Computed values

| Formula | Space group | Method | Remark | Result |
|---|---|---|---|---|
| Sc2CuInO5 | P3m1 | BLYP | doubtful: it includes the strain energy of another functional's geometry | ΔH_f -2.29 eV per atom |
| Ti4AlC2O | P-6m2 | HISS | - | lowest optical phonon frequency at Γ (imaginary shown as negative) 109.6 cm^-1 |
| In5AlAs6 | Pm | BEEF-vdW | - | ΔH_f -0.25 eV per atom |
| Ti2Pt3 | Immm | PET-MAD-S 1.6 (machine-learned potential) | - | ΔH_f -0.99 eV per atom |